Computed values

Task: estimate the HSE03 result for PdNi2Zn (space group P4/mmm).
Answer: computed electronic band gap 0.00 eV

Task: estimate the BLYP result for NbTa₂Mo (space group No. 216).
Answer: computed electronic band gap 0.00 eV

Q: What does r2SCAN+SOC give for ordered Ba₀.₅Sr₀.₅PtGa (space group No. 164)?
A: The formation energy is -0.84 eV per atom.

Q: What does r2SCAN+D3(BJ) give for WMoSe4 (space group Cm) (at 2 GPa)?
A: The average volume per atom is 19.7 Å^3/atom.